DFT results

We ran HISS on Si substituting for Al in TiTa2AlC2 in P63/mmc (1 in 8) and found that its average DOS within approximately ±0.4 eV of the Fermi level is 0.225 states/eV per atom.
We ran PBEsol on HfTiSi in P-62m (remark: without LO-TO splitting) and found that its highest-frequency Γ mode without LO–TO splitting is 444 cm^-1.
We ran HSE06 on a KGeTe3(001) slab in P-1 (19.6 Å film) and found that its electron affinity χ is 3.5 eV.
We ran PBEsol on Fe5PtPdNi3 in Amm2 and found that its longitudinal sound speed in the polycrystalline material is 5.714 km s⁻¹, its polycrystalline transverse sound velocity is 3.085 km s⁻¹ and its elastic Debye temperature θ_D is 449.8 K.
We ran PBEsol+SOC on a two-dimensional structure of MnC2O6 in R-3 (1 layer) and found that its electron effective mass m* is 1.14 m_e.
When Ni-site Fe (site 1 of 2) in Cs4CdNi3F12 in R-3m (1 in 6) is calculated with PBEsol+DMFT, the largest screened d-shell local moment in the paramagnetic phase is 3.902 Bohr magnetons and the instantaneous d-shell moment (maximum over sites) is 3.914 Bohr magnetons.
When paolovite (Pd2Sn) is calculated with PET-MAD-S 1.6 (machine-learned potential), the ΔE_f is -0.5 eV per atom.
We ran HSE06 on Hf-site Sc in ordered Hf0.5Ti0.5Te2 in Imma (1 in 4) and found that its substitution energy E_sub is -0.6 eV.